* clean Rh(111), C atom (bonded to 3 H and N; one of 8 alike) of intact adsorbed Zr(NMe2)4, coverage 1.01 per nm²: PBEsol ΔSCF on r2SCAN+rVV10 geometries (remark: not checked against measurements) C 1s core-level shift with respect to C bound to 3 H and N in gaseous TDMAZ after adding the adsorbate-free surface's work function -0.26 eV
* CuAu-type In₀.₅Ga₀.₅As, iridium substitutional on gallium (Ir_Ga), net spin 1 μB at charge +1 and 2 μB at charge 0: HISS (remark: the spin is unsure) mass-weighted structural difference ΔQ = (Σ m_i ΔR_i²)^½ between charge states +1 and 0 2.90 amu^½ Å, maximum atomic displacement between charge states +1 and 0 0.12 Å